First-principles data

NiCoRe2Si2 (Cmcm)
functional: DFT (r2SCAN)
magnetization M: 0.00 Bohr magnetons per atom

AuKS (Cmcm)
functional: DFT (PBE)
magnetization M: 0.00 Bohr magnetons per atom

AlCuPt (P-3m1)
functional: DFT (r2SCAN)
magnetization M: 0.00 Bohr magnetons per atom

Cs2Si2S5 (P2_1/m)
functional: HSEsol
magnetization M: 0.00 Bohr magnetons per atom

FeNbGe (P-62m)
functional: DFT (r2SCAN)
magnetization M: 0.00 Bohr magnetons per atom

ScMnO3 (R-3)
functional: r²SCAN+U
remark: the magnetic order is undecided
magnetization M: 0.80 Bohr magnetons per atom

Ta2O3Cl4 (C2/m)
functional: r²SCAN+rVV10
magnetization M: 0.00 Bohr magnetons per atom

BiTlPt2 (P-6m2)
functional: DFT (r2SCAN)
magnetization M: 0.00 Bohr magnetons per atom

AlCoO3 (P2_1/c)
functional: r²SCAN+U
magnetization M: 0.00 Bohr magnetons per atom

AgCsFr2At4 (I-42m)
functional: r²SCAN+rVV10
magnetization M: 0.00 Bohr magnetons per atom

Zr2O3Se (P-3m1)
functional: DFT (r2SCAN)
magnetization M: 0.00 Bohr magnetons per atom

ZnSnN2 (Pmc21)
functional: hybrid DFT (HSE06)
magnetization M: 0.00 Bohr magnetons per atom